MgPt₆Sb [P4/mmm, tetragonal]; r²SCAN; unscreened Drude plasma energy: 3.38 eV; energy of the lowest-lying plasmon: 23.27 eV; solar absorptance of an opaque sample: 41 %; visible transmittance T_vis at a film thickness of 10 nm: 10 %; hyperbolic window width: 0.00 eV; average interband contribution to Im(ε) in the 800–2500 nm range: 28
zirconium nitride fluoride [P2₁/c, monoclinic]; r²SCAN; mean Bader charge on zirconium atoms: 2.50 e; mean Bader charge on nitrogen atoms: -1.68 e; mean Bader charge on fluorine atoms: -0.82 e
CeLi₂NP [I4/mcm, tetragonal]; r²SCAN; electron DOS mass mde: 1.4 m₀; effective conduction band density of states (300 K): 4.1e+19 cm⁻³; gap to the next-higher conduction band: 0.54 eV; hole effective mass mp*: 1.4 m₀; hole DOS mass mdh: 10 m₀; 300 K effective density of valence-band states NV: 8.2e+20 cm⁻³
C₃₂H₂₄N₂O₈Rh₂ [C2/m, monoclinic]; r2SCAN+rVV10; dNN(H–C): 1.08 Å; dNN(C–O): 1.27 Å; dNN(N–C): 1.34 Å; distance between nearest carbon atoms: 1.38 Å; dNN(Rh–O): 2.03 Å
IrY₂Zn₁₆ [R3m, rhombohedral]; r²SCAN; bulk resistivity times mean free path along the axis where the product is largest: 23.1 ×10⁻¹⁶ Ω m²
Au₂Ba₂Sn [C2/c, monoclinic]; r²SCAN; hyperbolic window width: 0.00 eV; average interband contribution to Im(ε) in the 800–2500 nm range: 38
EuSi7N10 [Pc]; r²SCAN; formation energy from the elements: -1.30 eV atom⁻¹
C7H13FeNO9 [P-1]; r2SCAN+U+rVV10; V/N: 8.5 Å³/atom
BeHI [Cmc2₁, orthorhombic]; r2SCAN+rVV10; effective hole mass along the crystallographic c axis: 0.47 m₀; hole effective mass along [100]: 2.0 m₀; hole effective mass along the b axis: 8.2 m₀
CuPdSnY [F4̄3m, cubic]; r²SCAN; V/N: 18.6 Å³/atom
Co3Pd4 [C2/m]; r²SCAN; distance between nearest cobalt atoms: 2.56 Å; dNN(Co–Pd): 2.61 Å; distance between nearest palladium atoms: 2.61 Å
BiCoZr₄ [P2₁/m, monoclinic]; r²SCAN; absorptive part of the interband relative permittivity at 0.5 eV: 50; absorptive part of the interband relative permittivity at 0.75 eV: 35; absorptive part of the interband relative permittivity at 1 eV: 33; absorptive part of the interband relative permittivity at 1.25 eV: 28; absorptive part of the interband relative permittivity at 1.5 eV: 27; absorptive part of the interband relative permittivity at 2 eV: 22
AuCsSe [Cmcm, orthorhombic]; r2SCAN+rVV10; stiffness matrix element C11: 43.5 GPa; stiffness matrix element C12: 1.5 GPa; stiffness matrix element C13: -0.4 GPa; stiffness matrix element C22: 42.0 GPa; stiffness matrix element C23: 22.0 GPa; stiffness matrix element C33: 29.9 GPa
AgBa₂Si₃Zn₄ [P4̄m2, tetragonal]; r²SCAN; bulk modulus: 64 GPa
Bi₄Ni₃Zr₃ [I4̄3d, cubic]; r²SCAN; dNN(Ni–Bi): 2.60 Å; dNN(Zr–Ni): 2.85 Å
CaFeRuSi₂ [I4̄m2, tetragonal]; r²SCAN; absorptive part of the interband relative permittivity at 0.5 eV: 20; absorptive part of the interband relative permittivity at 0.75 eV: 22; absorptive part of the interband relative permittivity at 1 eV: 20; absorptive part of the interband relative permittivity at 1.25 eV: 25; absorptive part of the interband relative permittivity at 1.5 eV: 21; absorptive part of the interband relative permittivity at 2 eV: 19
palladium(II) metaarsenate [Pmna, orthorhombic]; r2SCAN shifted to the HSE06 gap; n(0): 1.83; ε_inf: 3.36; n(589 nm): 1.87; optical birefringence (λ → ∞): 0.111; refractive-index anisotropy at 589 nm: 0.127; Abbe value: 31
O₁₂P₄V [P2₁, monoclinic]; r2SCAN+U; ratio of bulk modulus to shear modulus: 1.24; longitudinal wave velocity: 4.99 km/s; transverse acoustic velocity: 3.11 km/s; average speed of sound: 3.43 km/s; characteristic Debye temperature Θ: 419 K; lower limit of lattice thermal conductivity: 1.0 W/m-K
RbOsTeO6 [P312]; r²SCAN; hole effective mass mh* in the (001) plane: 3.2 m₀
Ga₃O₁₄Pb₃SbSi₂ [P321, trigonal]; r²SCAN; electric field gradient Vzz at Pb: 12.7 ×10²¹ V/m²; asymmetry parameter η of the Pb EFG tensor: 0.31; electric field gradient Vzz at Ga: -4.89 ×10²¹ V/m²; asymmetry parameter η of the Ga EFG tensor: 0.14; magnitude of CQ(Ga): 20.2 MHz; highest Ga NQR frequency: 10.1 MHz
Br₂CaH [C2/m, monoclinic]; r2SCAN+SOC; energy separation of the spin-split valence bands: 0.00 meV; linear spin-splitting coefficient for holes: 0.00 eV Å; conduction-band spin splitting: 0.00 meV; conduction band spin splitting parameter αc: 0.00 eV Å
CaAl2SiO4(OH)4 [I41/a]; HSE06; computed VBM–CBM gap: 6.70 eV
vanadium(IV) fluoride [Pmna, orthorhombic]; r2SCAN+U+rVV10; V 3d PDOS per atom integrated over occupied states: 2.7; centroid of the occupied V 3d PDOS (E_VBM = 0): -3.66 eV; F 2p PDOS per atom integrated over occupied states: 5.5; centroid of the occupied F 2p PDOS (E_VBM = 0): -3.79 eV
ZrPd6Zn [P4/mmm]; r²SCAN; bulk resistivity times mean free path along the axis where the product is largest: 17.5 ×10⁻¹⁶ Ω m²
PdRuScZn [Pmmm, orthorhombic]; r²SCAN; electric field gradient Vzz at Zn: -2.51 ×10²¹ V/m²; asymmetry parameter η of the Zn EFG tensor: 0.95; magnitude of CQ(Zn): 7.40 MHz; highest Zn NQR frequency: 1.97 MHz
CaCl₁₂Sn₅ [C2/m, monoclinic]; r2SCAN+rVV10; Bader volume averaged over Ca sites: 13.3 Å³; Bader volume averaged over Sn sites: 22.7 Å³; Bader volume averaged over Cl sites: 32.4 Å³
rubidium hexachlorotechnetate [Fm3̄m, cubic]; r2SCAN+rVV10; mean Bader charge on rubidium atoms: 0.88 e; mean Bader charge on technetium atoms: 1.72 e; mean Bader charge on chlorine atoms: -0.58 e
As₂CaO₈Sn [C2/m, monoclinic]; r²SCAN; effective mass of electrons along the crystallographic b axis: 0.36 m₀; mn* at 10° to the bc-plane normal: 0.50 m₀; effective electron mass at 10° to the c direction: 0.61 m₀
BaAgAuSb2 [I-4m2]; r2SCAN+rVV10; Drude plasma frequency: 2.70 eV; root-mean-square Fermi velocity: 5.61 ×10⁵ m/s; resistivity–mean free path product (ρλ): 42.0 ×10⁻¹⁶ Ω m²; ħω_p,min: 2.69 eV; largest intraband plasma frequency: 2.71 eV; resistivity scaling figure of merit ρλ for the best axis: 40.0 ×10⁻¹⁶ Ω m²
Cl₃Cs₂FH₂ [Fmm2, orthorhombic]; r2SCAN+rVV10; E_hull: 23 meV atom⁻¹; cohesive energy Ec: 3.14 eV atom⁻¹; density: 3.03 g/cc
GaSbSr [Pnma, orthorhombic]; r2SCAN+rVV10; CIELAB lightness L*: 74; CIELAB a*: -3; CIE 1976 b* coordinate: -2; C*: 3
CuHf₃Rh₄ [Pmmm, orthorhombic]; r²SCAN; density of states at the Fermi level: 0.28 per eV per atom